Computed values

Crystal, Space group, Theory, Rigidity modulus [GPa], Modulus of elasticity [GPa]
Ca2In2S5, "P-3m1, #164", r²SCAN, 16, 42